Relaxed structures from a DFT study of these cases:
- RuO4 adsorbed on a full inhibitor layer of butyltrihydroxysilane (bound by Si(nBu)(OH)3 → SiC4H11O3* + ½ H2; 5.1 per nm²) on bare Ru(0001)
- the reaction RuO4 → RuO3* + O* at a full inhibitor layer of butyltrihydroxysilane (bound by Si(nBu)(OH)3 → SiC4H11O3* + ½ H2; 5.1 per nm²) on bare Ru(0001)
- the reaction [C4H10O3Si]H* + RuO4 → [C4H10O3Si]ORuO2(OH)* at a full inhibitor layer of butyltrihydroxysilane (bound by Si(nBu)(OH)3 → SiC4H11O3* + ½ H2; 5.1 per nm²) on bare Ru(0001)
- RuO4 adsorbed on a full inhibitor layer of butyltrihydroxysilane (bound by Si(nBu)(OH)3 → SiC4H11O3* + ½ H2; 5.1 per nm²), less one molecule per cell, on bare Ru(0001)
- the reaction [C4H9O3Si]H* + RuO4 → [C4H9O3Si]RuO3(OH)* at a full inhibitor layer of butyltrihydroxysilane (bound by Si(nBu)(OH)3 → SiC4H11O3* + ½ H2; 5.1 per nm²), less one molecule per cell, on bare Ru(0001)
- the reaction RuO4 → RuO3* + O* at a full inhibitor layer of butyltrihydroxysilane (bound by Si(nBu)(OH)3 → SiC4H11O3* + ½ H2; 5.1 per nm²), less one molecule per cell, on bare Ru(0001)

They can include metastable forms and reference structures, such as a clean host or a free molecule. Learned potentials proposed many of the starting structures, and made any amorphous part.

A slab (C32H88O28Ru101Si8), relaxed in r2SCAN+rVV10 with the first 50 atoms held:
257
Lattice="13.485 0 0 -6.7425 11.6784 0 0 0 30" pbc="T T F"
Ru 0 1.557 6
Ru 2.697 1.557 6
Ru 5.394 1.557 6
Ru 8.091 1.557 6
Ru 10.788 1.557 6
Ru -1.349 3.893 6
Ru 1.348 3.893 6
Ru 4.045 3.893 6
Ru 6.742 3.893 6
Ru 9.439 3.893 6
Ru -2.697 6.229 6
Ru 0 6.229 6
Ru 2.697 6.229 6
Ru 5.394 6.229 6
Ru 8.091 6.229 6
Ru -4.046 8.564 6
Ru -1.349 8.564 6
Ru 1.348 8.564 6
Ru 4.045 8.564 6
Ru 6.742 8.564 6
Ru -5.394 10.9 6
Ru -2.697 10.9 6
Ru 0 10.9 6
Ru 2.697 10.9 6
Ru 5.394 10.9 6
Ru 1.348 0.779 8.126
Ru 4.045 0.779 8.126
Ru 6.742 0.779 8.126
Ru 9.439 0.779 8.126
Ru 12.136 0.779 8.126
Ru 0 3.114 8.126
Ru 2.697 3.114 8.126
Ru 5.394 3.114 8.126
Ru 8.091 3.114 8.126
Ru 10.788 3.114 8.126
Ru -1.349 5.45 8.126
Ru 1.348 5.45 8.126
Ru 4.045 5.45 8.126
Ru 6.742 5.45 8.126
Ru 9.439 5.45 8.126
Ru -2.697 7.786 8.126
Ru 0 7.786 8.126
Ru 2.697 7.786 8.126
Ru 5.394 7.786 8.126
Ru 8.091 7.786 8.126
Ru -4.046 10.121 8.126
Ru -1.349 10.121 8.126
Ru 1.348 10.121 8.126
Ru 4.045 10.121 8.126
Ru 6.742 10.121 8.126
Ru 2.693 1.546 10.246
Ru 4.039 3.893 10.242
Ru 5.396 6.228 10.23
Ru 0.001 1.56 10.27
Ru 5.391 1.554 10.254
Ru 8.088 1.561 10.263
Ru 10.791 1.558 10.253
Ru -1.344 3.894 10.266
Ru 1.344 3.88 10.263
Ru 6.745 3.89 10.255
Ru 9.442 3.896 10.268
Ru -2.698 6.221 10.257
Ru 0 6.223 10.259
Ru 2.695 6.232 10.251
Ru 8.09 6.233 10.258
Ru -4.048 8.568 10.261
Ru -1.337 8.565 10.261
Ru 1.353 8.561 10.262
Ru 4.048 8.569 10.254
Ru 6.748 8.569 10.255
Ru -5.389 10.909 10.278
Ru -2.691 10.895 10.263
Ru 0.004 10.902 10.259
Ru 2.702 10.898 10.255
Ru 5.398 10.9 10.254
Ru 4.022 5.433 12.242
Ru 1.336 0.808 12.333
Ru 4.047 0.776 12.296
Ru 6.733 0.79 12.302
Ru 9.439 0.784 12.284
Ru 12.145 0.775 12.266
Ru -0.008 3.115 12.331
Ru 2.705 3.13 12.259
Ru 5.354 3.128 12.273
Ru 8.097 3.122 12.3
Ru 10.795 3.095 12.298
Ru 1.388 5.413 12.29
Ru 6.71 5.434 12.282
Ru -1.361 5.454 12.296
Ru 9.419 5.466 12.31
Ru -2.686 7.78 12.269
Ru 0.031 7.758 12.303
Ru 2.722 7.77 12.296
Ru 5.393 7.759 12.277
Ru 8.076 7.793 12.292
Ru -4.026 10.122 12.313
Ru -1.315 10.118 12.305
Ru 1.362 10.116 12.286
Ru 4.051 10.135 12.296
Ru 6.741 10.139 12.302
O 4.015 0.83 14.391
O 10.784 3.023 14.441
O 5.167 3.225 14.38
O 6.533 5.2 14.421
O -1.478 5.544 14.43
O -2.621 7.739 14.403
O 2.899 7.675 14.387
O 8.024 7.901 14.419
O -1.167 10.055 14.376
O 4.064 10.248 14.372
O 9.389 0.781 14.498
H 2.649 1.025 14.544
O 6.634 0.985 14.522
O 1.605 1.158 14.476
H 5.84 4.359 14.498
O 0.22 7.418 14.544
O 5.363 7.687 14.457
O 6.574 10.041 14.475
O 1.393 10.164 14.454
H 9.311 3.129 14.619
O 8.286 3.231 14.597
O -0.162 3.326 14.622
O 9.15 5.651 14.638
H -0.418 6.637 14.603
H -2.234 6.836 14.64
H 4.361 7.8 14.638
H -4.51 9.096 14.561
O -3.864 9.886 14.559
H 5.637 10.389 14.61
H 10.093 1.426 14.729
H 7.433 1.509 14.724
H 2.575 4.941 14.679
H 8.877 6.626 14.666
H 0.413 10.248 14.679
H 0.6 3.919 14.798
O 1.697 5.318 14.86
Si 5.197 1.722 15.018
Si -2.371 9.252 15.043
Si -1.617 4.06 15.067
Si 6.659 8.487 15.07
Si 2.763 10.877 15.056
H 12.301 1.482 15.238
Si 7.897 4.733 15.18
Si 1.697 6.988 15.168
O 12.709 0.726 15.675
Si 0.842 0.926 15.926
H -4.774 10.747 15.867
H 5.423 4.596 16.631
O -5.237 11.254 16.56
C 5.126 1.918 16.864
C -1.948 4.19 16.89
C 6.881 8.494 16.904
C -2.276 9.147 16.884
C 2.832 10.84 16.895
H 4.475 2.791 17.004
H 0.656 3.156 17.004
C 7.56 4.748 17.019
H -2.621 5.052 16.991
C 1.722 7.353 16.978
H 1.457 8.416 17.049
H 9.955 2.714 17.062
H -3.934 7.748 17.068
H 7.748 9.145 17.058
C 1.166 2.216 17.222
H 6.118 2.249 17.199
H 2.24 2.446 17.242
H 5.915 6.168 17.161
H 7.209 7.5 17.22
H -1.223 9.184 17.191
H 3.22 9.848 17.151
H 0.701 10.553 17.231
H 3.616 11.537 17.217
C 6.093 5.105 17.328
H -2.722 10.071 17.261
H 3.677 0.411 17.395
H 7.8 3.759 17.43
H -1.041 4.471 17.434
H -0.218 6.491 17.387
H 2.748 7.279 17.356
H 11.541 2.1 17.459
H 8.236 5.437 17.537
H -2.373 7.061 17.455
H 5.521 10.032 17.539
C 10.895 2.977 17.568
C -2.979 7.968 17.56
H 8.017 0.469 17.662
H 4.847 8.413 17.658
C 1.547 11.084 17.69
C 4.624 0.803 17.779
C 5.765 8.999 17.811
H -1.406 11.653 17.777
H 1.126 5.509 17.943
C 0.771 6.544 17.86
H 3.511 4.86 18.19
H -0.314 1.363 18.562
C 0.73 1.698 18.602
C 5.604 4.733 18.722
H 5.62 3.641 18.805
H 1.313 0.81 18.857
H 4.184 6.333 18.922
C 10.618 3.219 19.048
C 4.191 5.24 18.958
C -3.227 8.257 19.035
H 0.182 8.157 19.128
H -3.812 9.18 19.11
H 1.975 9.555 19.112
C 1.709 10.616 19.132
C 4.411 1.289 19.211
H 3.754 2.167 19.184
H 9.885 4.027 19.154
C 0.608 7.155 19.249
H 9.158 1.655 19.339
H 8.55 6.965 19.339
C 6.162 8.938 19.282
H 0.288 3.624 19.411
H 7.101 9.49 19.41
H -1.948 3.576 19.526
H 6.373 7.896 19.548
H -2.267 8.469 19.521
H -0.396 10.349 19.536
H 10.829 1.154 19.639
H 5.364 1.638 19.624
H 2.566 11.124 19.579
C 0.862 2.739 19.704
O 6.487 5.259 19.713
H -1.203 6.051 19.698
H -3.394 6.199 19.723
H 1.598 7.3 19.697
C 10.115 1.975 19.754
H 1.905 3.068 19.774
C -3.945 7.141 19.77
H -3.871 11.536 19.751
H 3.819 4.926 19.934
H 4.897 10.551 19.984
C 0.476 10.829 19.989
C 3.814 0.245 20.143
H 6.996 0.213 20.105
H 4.159 8.955 20.114
C -0.267 6.336 20.186
C 5.1 9.502 20.213
H -2.257 11.074 20.275
H 0.236 5.422 20.501
H 9.955 2.145 20.819
H -4.068 7.391 20.826
H -0.668 1.945 21.018
O 7.309 2.78 20.984
H 0.605 10.409 20.988
H 3.62 0.669 21.13
C 0.385 2.234 21.057
H -0.522 6.898 21.086
H 7.761 6.214 21.183
Ru 6.5 4.236 21.306
H 5.409 9.442 21.258
H 0.958 1.357 21.367
H 0.495 2.993 21.834
O 7.672 5.577 21.91
O 4.994 4.333 22.064

A slab (C28H77O25Ru101Si7), relaxed in r2SCAN+rVV10 with the first 50 atoms held:
238
Lattice="13.485 0 0 -6.7425 11.6784 0 0 0 27.5" pbc="T T F"
Ru 0 1.557 6
Ru 2.697 1.557 6
Ru 5.394 1.557 6
Ru 8.091 1.557 6
Ru 10.788 1.557 6
Ru -1.349 3.893 6
Ru 1.348 3.893 6
Ru 4.045 3.893 6
Ru 6.742 3.893 6
Ru 9.439 3.893 6
Ru -2.697 6.229 6
Ru 0 6.229 6
Ru 2.697 6.229 6
Ru 5.394 6.229 6
Ru 8.091 6.229 6
Ru -4.046 8.564 6
Ru -1.349 8.564 6
Ru 1.348 8.564 6
Ru 4.045 8.564 6
Ru 6.742 8.564 6
Ru -5.394 10.9 6
Ru -2.697 10.9 6
Ru 0 10.9 6
Ru 2.697 10.9 6
Ru 5.394 10.9 6
Ru 1.348 0.779 8.126
Ru 4.045 0.779 8.126
Ru 6.742 0.779 8.126
Ru 9.439 0.779 8.126
Ru 12.136 0.779 8.126
Ru 0 3.114 8.126
Ru 2.697 3.114 8.126
Ru 5.394 3.114 8.126
Ru 8.091 3.114 8.126
Ru 10.788 3.114 8.126
Ru -1.349 5.45 8.126
Ru 1.348 5.45 8.126
Ru 4.045 5.45 8.126
Ru 6.742 5.45 8.126
Ru 9.439 5.45 8.126
Ru -2.697 7.786 8.126
Ru 0 7.786 8.126
Ru 2.697 7.786 8.126
Ru 5.394 7.786 8.126
Ru 8.091 7.786 8.126
Ru -4.046 10.121 8.126
Ru -1.349 10.121 8.126
Ru 1.348 10.121 8.126
Ru 4.045 10.121 8.126
Ru 6.742 10.121 8.126
Ru 2.688 1.554 10.231
Ru 10.788 1.562 10.248
Ru 4.045 3.892 10.237
Ru 5.397 6.227 10.23
Ru 0.005 1.555 10.256
Ru 5.393 1.561 10.257
Ru 8.085 1.564 10.266
Ru -1.343 3.891 10.266
Ru 1.347 3.882 10.265
Ru 6.742 3.89 10.266
Ru 9.441 3.897 10.271
Ru -2.694 6.219 10.261
Ru -0.001 6.219 10.268
Ru 2.695 6.231 10.252
Ru 8.089 6.239 10.268
Ru -4.048 8.565 10.268
Ru -1.336 8.566 10.267
Ru 1.352 8.56 10.262
Ru 4.047 8.571 10.25
Ru 6.754 8.57 10.254
Ru -5.382 10.902 10.258
Ru -2.688 10.892 10.265
Ru 0.001 10.904 10.261
Ru 2.701 10.901 10.254
Ru 5.398 10.902 10.253
Ru 4.028 5.429 12.24
Ru 1.337 0.798 12.271
Ru 4.01 0.788 12.277
Ru 6.729 0.792 12.301
Ru 9.435 0.787 12.286
Ru 12.161 0.784 12.258
Ru 0.021 3.078 12.339
Ru 2.691 3.107 12.261
Ru 5.344 3.124 12.305
Ru 8.096 3.125 12.31
Ru 10.795 3.095 12.303
Ru -1.356 5.438 12.31
Ru 1.392 5.408 12.301
Ru 6.703 5.438 12.293
Ru 9.417 5.474 12.308
Ru -2.68 7.774 12.275
Ru 0.031 7.753 12.312
Ru 2.723 7.773 12.292
Ru 5.396 7.766 12.262
Ru 8.075 7.817 12.322
Ru -4.021 10.131 12.319
Ru -1.314 10.117 12.311
Ru 1.362 10.118 12.282
Ru 4.053 10.141 12.29
Ru 6.751 10.166 12.305
O 3.972 0.862 14.43
O 10.778 3.02 14.433
O -2.6 7.705 14.414
O 2.9 7.687 14.378
O 5.367 7.731 14.395
O -1.153 10.054 14.409
O 1.399 10.164 14.434
O 4.073 10.28 14.378
O 9.386 0.786 14.516
O 6.638 0.97 14.535
O 5.133 3.182 14.468
O 6.531 5.205 14.46
O -1.436 5.462 14.458
O 9.148 5.7 14.544
O 8.017 8.006 14.504
O 6.546 10.145 14.5
H 9.328 3.148 14.637
O -0.101 3.188 14.595
O 8.299 3.263 14.613
H 5.854 4.414 14.565
H -0.396 6.58 14.63
H 8.896 6.671 14.639
O 0.228 7.379 14.579
H 4.366 7.815 14.599
O -3.757 9.963 14.625
H 5.569 10.422 14.575
H 10.101 1.433 14.729
H 7.458 1.462 14.738
H 2.61 4.9 14.699
H -2.225 6.799 14.652
H -4.51 9.297 14.701
H 0.419 10.227 14.674
H 3.606 0.029 14.777
H 0.665 3.757 14.8
O 1.726 5.299 14.769
Si 5.241 1.708 15.098
Si -1.533 3.95 15.067
Si 6.612 8.576 15.066
Si -2.32 9.195 15.077
Si 2.755 10.877 15.062
Si 7.939 4.774 15.181
Si 1.724 6.954 15.16
H 2.902 1.756 16.711
C 5.051 1.505 16.922
C -1.663 3.966 16.909
H 5.705 5.576 16.851
C 6.444 8.583 16.907
C -2.167 9.022 16.911
C 2.758 10.785 16.901
C 7.795 4.992 17.012
C 1.844 7.228 16.984
H 5.103 0.421 17.101
H -2.82 6.971 17.118
H 1.597 8.284 17.144
H -1.115 8.797 17.128
H 0.674 10.19 17.059
H -1.068 1.9 17.186
H -2.494 4.622 17.203
H 8.27 5.955 17.24
H 5.393 8.378 17.151
H 3.236 9.837 17.181
H 10.678 2.166 17.286
H -0.763 4.439 17.313
H 2.897 7.128 17.28
H 7 7.725 17.3
H -4.11 8.14 17.316
H -5.571 10.137 17.275
H 6.257 10.695 17.326
H 3.408 11.57 17.307
H 7.707 0.209 17.383
C 3.698 2.045 17.411
H 3.719 3.143 17.399
H -2.358 9.994 17.383
H 5.88 1.924 17.503
H 5.953 3.97 17.495
H 8.386 4.238 17.544
C 6.343 4.991 17.527
H -0.078 6.4 17.524
C 1.371 10.885 17.546
C 11.65 2.591 17.563
C -3.054 7.951 17.554
C 6.908 9.862 17.618
H 1.271 5.312 17.807
C 0.96 6.362 17.882
H 1.176 1.799 18.533
O 8.471 2.132 18.645
H 4.038 5.853 18.747
H 3.295 0.466 18.808
C 3.315 1.564 18.805
C 6.176 5.535 18.941
H 6.467 6.59 18.957
C 1.411 10.6 19.041
C 11.742 2.671 19.082
C -2.877 7.883 19.067
C 6.912 9.726 19.14
C 1.96 2.107 19.232
H 1.973 3.201 19.249
H 1.85 9.609 19.205
H 10.146 5.774 19.3
C 0.982 6.796 19.344
H -1.808 7.779 19.287
H -0.641 9.934 19.285
H 12.477 0.669 19.423
H -0.798 3.154 19.353
C 4.746 5.385 19.439
H 0.566 7.807 19.414
H 5.189 8.42 19.431
H 7.626 8.943 19.426
H 4.797 10.14 19.404
H 10.717 0.81 19.495
H 4.092 1.858 19.518
H 10.947 3.329 19.452
H 4.482 4.33 19.531
H 8.765 6.832 19.54
H -3.181 8.841 19.504
H 2.092 11.31 19.519
H -0.416 11.663 19.539
H 6.86 5.03 19.625
H 7.292 10.656 19.576
C 11.655 1.31 19.749
C -3.645 6.74 19.709
H 2.021 6.873 19.682
C 5.542 9.41 19.729
C 0.042 10.682 19.698
H -0.82 5.72 19.907
H 1.674 1.764 20.228
Ru 8.012 2.476 20.268
O 6.306 2.562 20.337
H 0.675 4.868 20.287
C 0.208 5.855 20.255
H 4.61 5.847 20.418
O 8.692 3.971 20.727
H 11.697 1.385 20.837
H -3.487 6.698 20.787
H 5.569 9.43 20.82
H 0.106 10.524 20.775
O 8.583 1.245 21.296
H 0.165 6.234 21.277

A slab (C28H77O25Ru101Si7), relaxed in r2SCAN+rVV10 with the first 50 atoms held:
238
Lattice="13.485 0 0 -6.7425 11.6784 0 0 0 27.5" pbc="T T F"
Ru 0 1.557 6
Ru 2.697 1.557 6
Ru 5.394 1.557 6
Ru 8.091 1.557 6
Ru 10.788 1.557 6
Ru -1.349 3.893 6
Ru 1.348 3.893 6
Ru 4.045 3.893 6
Ru 6.742 3.893 6
Ru 9.439 3.893 6
Ru -2.697 6.229 6
Ru 0 6.229 6
Ru 2.697 6.229 6
Ru 5.394 6.229 6
Ru 8.091 6.229 6
Ru -4.046 8.564 6
Ru -1.349 8.564 6
Ru 1.348 8.564 6
Ru 4.045 8.564 6
Ru 6.742 8.564 6
Ru -5.394 10.9 6
Ru -2.697 10.9 6
Ru 0 10.9 6
Ru 2.697 10.9 6
Ru 5.394 10.9 6
Ru 1.348 0.779 8.126
Ru 4.045 0.779 8.126
Ru 6.742 0.779 8.126
Ru 9.439 0.779 8.126
Ru 12.136 0.779 8.126
Ru 0 3.114 8.126
Ru 2.697 3.114 8.126
Ru 5.394 3.114 8.126
Ru 8.091 3.114 8.126
Ru 10.788 3.114 8.126
Ru -1.349 5.45 8.126
Ru 1.348 5.45 8.126
Ru 4.045 5.45 8.126
Ru 6.742 5.45 8.126
Ru 9.439 5.45 8.126
Ru -2.697 7.786 8.126
Ru 0 7.786 8.126
Ru 2.697 7.786 8.126
Ru 5.394 7.786 8.126
Ru 8.091 7.786 8.126
Ru -4.046 10.121 8.126
Ru -1.349 10.121 8.126
Ru 1.348 10.121 8.126
Ru 4.045 10.121 8.126
Ru 6.742 10.121 8.126
Ru 2.689 1.559 10.247
Ru -0.011 6.221 10.247
Ru 2.701 6.222 10.244
Ru -1.348 8.575 10.25
Ru 1.351 8.565 10.243
Ru 4.048 8.572 10.24
Ru 0.006 1.55 10.252
Ru 5.393 1.563 10.267
Ru 8.089 1.561 10.269
Ru 10.788 1.559 10.253
Ru -1.345 3.888 10.263
Ru 1.349 3.89 10.261
Ru 4.049 3.893 10.259
Ru 6.738 3.886 10.277
Ru 9.441 3.893 10.27
Ru -2.696 6.216 10.26
Ru 5.394 6.221 10.251
Ru 8.086 6.234 10.27
Ru -4.047 8.565 10.268
Ru 6.754 8.572 10.254
Ru -5.38 10.9 10.266
Ru -2.69 10.898 10.27
Ru 0.002 10.908 10.262
Ru 2.701 10.904 10.253
Ru 5.402 10.9 10.257
Ru 0.008 7.786 12.243
Ru 2.694 7.785 12.245
Ru 1.341 0.785 12.273
Ru 4.008 0.786 12.291
Ru 6.736 0.791 12.302
Ru 9.444 0.776 12.3
Ru 12.166 0.776 12.262
Ru 0.029 3.071 12.316
Ru 2.679 3.104 12.275
Ru 5.349 3.113 12.334
Ru 8.106 3.117 12.313
Ru 10.801 3.091 12.307
Ru -1.342 5.436 12.313
Ru 6.715 5.435 12.299
Ru 1.339 5.476 12.274
Ru 4.01 5.471 12.299
Ru 9.424 5.469 12.301
Ru -2.663 7.762 12.277
Ru 5.391 7.788 12.259
Ru 8.089 7.809 12.315
Ru -4.011 10.12 12.326
Ru -1.307 10.113 12.308
Ru 1.366 10.101 12.285
Ru 4.05 10.128 12.283
Ru 6.755 10.154 12.321
O 4.068 10.196 14.346
O 10.822 2.997 14.439
O 3.865 5.842 14.365
O 1.21 5.895 14.408
O -2.438 7.629 14.43
O 5.39 7.723 14.377
O -1.079 9.976 14.411
O 3.999 0.802 14.462
O 6.68 0.911 14.5
O -0.056 3.029 14.516
O 5.124 3.106 14.536
O 6.589 5.195 14.498
O -1.268 5.378 14.493
O 9.216 5.661 14.497
O 8.096 7.964 14.49
O 6.538 10.047 14.526
O 1.44 10.07 14.472
O 9.398 0.711 14.564
H 9.361 3.098 14.627
O 8.337 3.23 14.574
H 5.883 4.471 14.619
H 0.228 5.709 14.618
H 8.981 6.633 14.614
H 4.804 6.891 14.589
O -3.688 9.878 14.637
H 5.545 10.281 14.583
H -1.992 6.745 14.655
H -4.445 9.201 14.697
H 0.451 10.135 14.693
H 7.526 1.319 14.773
H 10.092 1.361 14.813
H -3.099 11.635 14.789
H 0.833 3.209 14.892
Si 5.298 1.616 15.123
H 3.346 3.41 15.148
Si -1.427 3.847 15.064
Si 6.669 8.474 15.069
Si -2.25 9.13 15.096
Si 2.788 10.796 15.098
Si 8.022 4.736 15.166
Si 2.577 5.461 15.249
O 2.479 3.811 15.378
H 2.673 7.481 16.431
C 2.598 6.451 16.81
C 5.252 1.314 16.939
H -0.533 1.788 16.92
C -1.423 3.772 16.909
C 6.571 8.416 16.913
C -2.069 8.988 16.932
C 2.996 10.569 16.921
H 5.352 0.221 17.027
C 8.014 4.986 16.986
H 3.801 9.824 16.996
H 3.089 1.543 17.102
H 5.893 5.414 17.133
H 8.404 6.001 17.135
H -2.436 6.854 17.098
H -0.993 8.955 17.149
H -5.24 9.788 17.126
H 11.225 1.809 17.238
H 0.463 6.274 17.229
H 7.009 7.472 17.249
H 5.519 8.371 17.217
H 1.254 9.308 17.241
H -2.315 4.263 17.318
H -0.572 4.36 17.274
H 3.536 6.269 17.348
H 6.152 1.707 17.421
H -3.84 7.847 17.436
H -2.427 9.913 17.401
H 3.403 11.486 17.359
O 8.583 1.819 17.466
C -1.322 2.338 17.451
H 8.758 4.336 17.454
H 6.684 10.498 17.451
C -2.754 7.785 17.587
C 7.278 9.591 17.606
C 3.992 1.777 17.681
H 6.328 3.806 17.669
C 6.656 4.85 17.688
H 4.005 2.87 17.776
C 1.414 6.337 17.779
C 1.809 10.097 17.765
H 1.105 10.925 17.903
H 1.438 4.217 18.223
H 1.344 7.256 18.365
C 1.539 5.172 18.754
C -1.036 2.292 18.947
H 3.765 0.061 18.95
H -0.097 0.346 18.98
H 2.789 8.619 18.982
C 3.872 1.148 19.066
H -0.105 2.833 19.137
C 6.687 5.338 19.133
H 7.045 6.373 19.15
C -2.445 7.696 19.076
C 7.505 9.362 19.1
C 2.269 9.575 19.125
Ru 8.588 2.047 19.178
H 2.552 5.172 19.165
H -1.358 7.626 19.194
H 8.2 8.523 19.225
H 11.648 0.317 19.293
H 1.762 1.581 19.305
H -2.823 5.569 19.285
H 4.605 5.909 19.317
C 12.569 0.874 19.472
H 11.665 2.833 19.484
O 9.387 3.519 19.534
H -0.492 5.253 19.532
H -5.473 10.238 19.52
H 3.008 10.266 19.533
H 4.806 1.308 19.611
H 5.745 8.163 19.556
H -2.742 8.633 19.561
O 6.964 2.138 19.712
H 7.422 4.759 19.695
H 9.29 6.572 19.707
H 0.333 8.788 19.729
H 4.944 4.232 19.775
C 5.33 5.254 19.809
C -3.106 6.511 19.758
H 5.509 9.895 19.766
O 9.412 0.765 19.944
C 2.697 1.7 19.856
C 0.537 5.272 19.896
C 6.229 9.084 19.884
H 2.829 2.767 20.055
C 1.127 9.429 20.118
H 0.687 10.406 20.333
H 0.68 6.208 20.442
H 12.759 0.854 20.547
H 0.649 4.451 20.605
H 2.584 1.195 20.817
H -2.828 6.445 20.811
H 5.385 5.555 20.856
H 6.44 8.978 20.95
H 1.468 9.002 21.063
